Computed values

According to r2SCAN ΔSCF on r2SCAN+rVV10 geometries, a C atom (bonded to 2 H, O and C; one of 4 alike) of intact adsorbed Si(OEt)4 on dried a-SiO2 with strained, exposed Si atoms and 1.4 free OH groups per nm² (surface concentration Γ = 0.69 nm⁻²) (remark: its lab check passed, but had no case like this; one small patch, and a learned potential made the glass; the surface is metastable, as it has a lower form; at best metastable, as a reacted form is lower) has a binding energy Eb of the carbon 1s level with respect to the vacuum level of the surface without adsorbates (calibrated to one measured line) of 292.39 eV.

According to HSE06 ΔSCF on r2SCAN+rVV10 geometries, a C atom (bonded to 3 H and N; C-N 1.45 Å; one of 3 alike) of intact adsorbed Zr(NEtMe)4 on bare (0001) β-Si3N4 (surface concentration Γ = 0.67 nm⁻²) (remark: its lab check passed, but had no case like this; the surface is metastable, as it has a lower form; partly dissociated, with a bond stretched by over 18%) has a binding energy Eb of the carbon 1s level with respect to the vacuum level of the surface without adsorbates (calibrated to one measured line) of 291.21 eV.